The reaction Ru(acac)2(CO)2 → RuC12H14O6* (in which the surface's O-H bond parts; Ru(acac)2(CO)2 = bis(acetylacetonato)dicarbonylruthenium) on wurtzite CoO(0001) with 5.7 bridging OH per nm² (a model of native cobalt oxide) (at a gas pressure of 10 Pa, in a 1.40 nm² simulation cell) was studied in transition-state theory on r2SCAN+rVV10 (remark: this method missed its lab check on sticking probabilities; a lower, reacted state exists), where its Arrhenius activation energy at 250 °C, relative to the adsorbed state equals 0.94 eV, its log10 A (s⁻¹), reaction from the adsorbed state, 250 °C equals 11.9, its log10 of the rate constant from the adsorbed state in s⁻¹ at 250 °C equals 2.9, its log10 k_r (reverse reaction, k_r in s⁻¹) at 250 °C equals 0.6 and its log10 of the one-way (forward) rate per site in s⁻¹ at 250 °C, with no reverse reaction equals -2.6. The reaction [C8H18O3P]* + Mo(CO)6 → [C8H18O3P]Mo(CO)5* + CO at a full inhibitor layer of octylphosphonic acid (bound by OctPO3H2 → PC8H18O3* + ½ H2; 5.9 per nm²), less one molecule per cell, on clean molybdenum (110) surface (at a gas pressure of 10 Pa, in a 1.54 nm² simulation cell) was studied in transition-state theory on optB88-vdW//r2SCAN+rVV10 (remark: not checked against measurements; from a constrained structure, not a true saddle; the final products' energy is unknown; the reference layer relaxed to a lower form; with estimated vibrations), where its log10 of net reaction events per site per second at 150 °C, disregarding competing reactions equals -66.7, its log10 of net reaction events per site per second at 250 °C, disregarding competing reactions equals -54.6 and its log10 of net reaction events per site per second at 350 °C, disregarding competing reactions equals -46.4. Within transition-state theory on optB88-vdW//r2SCAN+rVV10, the reaction Ru(EtCp)2 → C14H17Ru* + H* (by C-H scission; Ru(EtCp)2 = bis(ethylcyclopentadienyl)ruthenium) at a full inhibitor layer of 1-octanethiol (bound by OctSH → C8H17S* + ½ H2; 5.7 per nm²) on clean ruthenium (0001) surface (at a gas pressure of 10 Pa, in a 1.57 nm² simulation cell) (remark: not checked against measurements; from a constrained structure, not a true saddle; the inhibitors move aside, over an unknown barrier; with estimated vibrations) is found to have a log10 of the rate constant from the adsorbed state in s⁻¹ at 250 °C of -70.5. The reaction O-H* + MoCl5 → O-MoCl4* + HCl at a full inhibitor layer of acetylacetone (enol) (bound by Hacac + OH* → C5H7O2* + H2O; 3.6 per nm²), less one molecule per cell, on non-crystalline Al2O3 with 7.2 surface OH groups per square nanometer (at a gas pressure of 10 Pa, in a 1.11 nm² simulation cell) was studied in transition-state theory on optB88-vdW//r2SCAN+rVV10 (remark: not checked against measurements; a product has no bond to the surface, and might desorb; a surface atom is drawn up, over an unknown barrier; from a constrained structure, not a true saddle; one patch of a glass that a learned potential made; the slab has a lower form; the top may be a constrained point on the way into the layer; with estimated vibrations), where its log10 k_r (reverse reaction, k_r in s⁻¹) at 400 °C equals 2.7.